Simulation summary

SrCaFe4As4 (space group #65) | revTPSS (remark: doubtful: it includes the strain energy of another functional's geometry) | mixing energy relative to SrFe2As2 and CaFe2As2 in the I4/mmm structure 9.762 meV atom⁻¹